Simulation summary

With RPBE//r²SCAN+rVV10, we obtain for the reaction Cl(g) → Cl(surface) on pristine CoSi$_2$(111) slab with Si-Co-Si trilayer termination after Cl adsorption at 8.2 per nm² (1.10 nm² supercell) (remark: not checked against measurements) a mean reaction energy between zero coverage and this coverage of -2.99 eV.
With r²SCAN on HSE06 geometries, we obtain for manganese on the gallium site adjacent to hydrogen at an interstitial site in wurtzite gallium mononitride (P6$_3$mc, hexagonal) (charge 0, spin 5/2, about C3v symmetry, nucleus: N with 4 Ga at 1.99 to 2.00 Å and 1 Mn at 2.46 Å, 2.46 Å from the atom with the most spin) a ¹⁴N quadrupole coupling constant e²qQ/h of 0.37 MHz and a net spin within the atom's Voronoi cell of 0.073 electrons.
With DFT-r2SCAN, we obtain for ruthenium vacancy migration in cubic RuSi (ruthenium monosilicide) (Pm$\bar{3}$m, cubic) (self-diffusion, chemical potentials bounded by the elemental phases or spontaneous vacancy formation, competing compounds not considered) (remark: this method missed its lab check; sensitive to the numerical settings; diffusion in real samples may be far faster) a Ru-rich activation energy for diffusion via equilibrium vacancies of 5.13 eV and a Si-rich activation energy for diffusion via equilibrium vacancies of 4.86 eV.
With harmonic transition-state theory on r²SCAN+rVV10//rev-vdW-DF2, we obtain for Ir(cyclo[CCH$_2$CH$_2$CHCHCH$_2$CH$_2$CH])* → Ir* + cyclo[CCH$_2$CH$_2$CHCHCH$_2$CH$_2$CH]* on Ir(111) with 3.9 N/nm² preadsorbed (supercell area of 1.03 nm²) (remark: the same calculation in rev-vdW-DF2 missed its lab check on clean surfaces' barriers; a lower path may have been missed; DFT didn't follow the whole path; the saddle is mainly another motion than the bond's breaking) a decadic logarithm of the forward rate coefficient in s⁻¹ at 200 °C of -20.0, a decadic logarithm of the forward rate coefficient in s⁻¹ at 300 °C of -14.1 and a decadic logarithm of the forward rate coefficient in s⁻¹ at 400 °C of -10.0.
Calculations on an In atom (bonded to 4 O; to 5 O without the defect; 2.43 Å from the defect) at an O vacancy (charge 0; the missing O was bonded to 4 In; nearest metals In at 1.8 Å, In at 2.0 Å, In at 2.4 Å, In at 2.7 Å and In at 3.9 Å) in amorphous phase of In-Ga-Zn-O with 10:1:1 cation stoichiometry with LAK on r²SCAN geometries (remark: such values missed their lab check, which had only other elements; a learned potential made the glass) yield a ¹¹⁵In C_Q of -253 MHz.
Calculations on Ca on Al's site next to Hf on Al's site in α-Al2O3 (R-3c) (charge -2) with DFT-r2SCAN yield a Bader effective charge of an individual O atom at a distance of 1.3 Å from the defect center of -1.53 e, a Bader effective charge of an individual O atom at a distance of 1.6 Å from the defect center of -1.55 e, a Bader effective charge of an individual O atom at a distance of 2.2 Å from the defect center of -1.61 e, a Bader effective charge of an individual O atom at a distance of 2.6 Å from the defect center of -1.62 e, a Bader effective charge of an individual O atom at a distance of 2.7 Å from the defect center of -1.64 e and a Bader effective charge of an individual Al atom at a distance of 2.8 Å from the defect center of 2.50 e.
With PBEsol (partly with r²SCAN force constants) + T-matrix and Boltzmann transport, we obtain for zinc at an interstitial site in B3 aluminium antimonide (1 × 10²⁰ neutral defects per cubic centimeter) (remark: the same calculation in r2SCAN missed its lab check) a LTC at room temperature with the defect modelled as massless and altering only the interatomic force constants of 23.4 W/mK.
Calculations on a Ga dangling bond (backed by three N) near the interface of Si3N4 on the polar faces of GaN (0.6 Å into the GaN from interface 1, the Ga face, (0001), of GaN against Si3N4, total charge 0, reaction: Ga• + HF → Ga-F + H) with HISS (remark: one path at one site in one model; an end point may not be fully relaxed; not checked against measurements) yield a ΔE$_{rxn}$ (separated reactants → separated products) of 0.12 eV.
Calculations on the gas-phase ion-pair formation e⁻ + Pt(OH)(hfac) → Pt(hfac)⁺ + OH⁻ + e⁻ (hfac: hexafluoroacetylacetonato) with PBE0-D3(BJ)//ωB97X-D3(BJ) (remark: not checked against measurements) yield a 0 K thermochemical limit for the reaction of 9.93 eV.
Calculations on [Ni(C$_2$H$_8$N$_2$)$_3$]²⁺ in aqueous solution (octahedral, triplet, ligand bound by 6 amine N; ligand, in any protonation state: ethylenediamine) with ωB97M-V/SMD//B3LYP-D4 with no outer waters yield an intrinsic atomic orbital (IAO) charge of the Ni atom of 1.27 e, a mean intrinsic atomic orbital charge per ethylenediamine ligand of 0.24 e, a most positive H atomic charge (IAO) of 0.322 e and a spin population on Ni of 1.68.
With LAK on r²SCAN geometries, we obtain for an O atom (bonded to 2 In and 1 Ga; 3.72 Å from the defect) at interstitial H (charge -1; as a hydroxyl; nearest metals Ga at 2.2 Å, Zn at 2.4 Å, Zn at 2.5 Å, Ga at 2.5 Å and Zn at 2.6 Å) in amorphous phase of In-Ga-Zn-O with 1:2:1 cation stoichiometry (remark: such values missed their lab check; a learned potential made the glass; metals trap two of the electrons, and in HSE06 such forms are almost never as stable as charge +1; includes a lasting rearrangement of the glass) a nuclear quadrupole coupling constant C_Q of ¹⁷O of 4.60 MHz.
With G0W0@ωB97X-D3(BJ)//ωB97X-D3(BJ), we obtain for gaseous C2F5I (name: pentafluoroiodoethane) a binding energy of occupied level 1, counted from the highest, with levels of like energy grouped of 10.8 eV, a binding energy of occupied level 2, counted from the highest, with levels of like energy grouped of 12.8 eV, a binding energy of occupied level 3, counted from the highest, with levels of like energy grouped of 15.2 eV, a binding energy of occupied level 4, counted from the highest, with levels of like energy grouped of 16.0 eV, a binding energy of occupied level 5, counted from the highest, with levels of like energy grouped of 16.5 eV and a binding energy of occupied level 6, counted from the highest, with levels of like energy grouped of 16.9 eV.
With ωB97M-V//ωB97X-D3(BJ), we obtain for the gas-phase protolysis Rh(Me-amd)(CO)$_2$ + N$_2$H$_4$ → Rh(NH$_2$NH)(CO)$_2$ + HMe-amd (HMe-amd: N,N'-dimethylacetamidine, Me-amd: N,N'-dimethylacetamidinate) (remark: this method missed its lab check on activation energies; the saddle lies below the separated products) a ΔH‡(298 K) relative to separated reactants on the singlet surface of -20.7 kJ mol⁻¹.
With DFT-r2SCAN, we obtain for barium on the aluminum site in CuAu-ordered GaAlAs$_2$ (ordered alloy) a Bader charge on Ba for defect charge state q = -1 of 1.29 e.
Calculations on Ga on Si's site near the interface of SiO2 on the polar faces of GaN (3.8 Å into the amorphous SiO2 from interface 2, the N face, (000-1), of GaN against SiO2, at a site bonded to 4 O) with TASK (remark: one site in one model; shallow levels aren't counted) yield an equilibrium defect charge state across the full band gap of GaN of -1 e.
With ωB97X-D3(BJ), we obtain for the isolated-molecule (gas-phase) reaction Mo(N(CH$_3$)$_2$)4 + HCOOH → Mo(N(CH$_3$)$_2$)3(HCOO) + HN(CH$_3$)$_2$ an entropy of reaction at 298 K and 1 bar of 0.6 J/(mol K) and a zero-point vibrational energy contribution to the heat of reaction of 6.6 kJ mol⁻¹.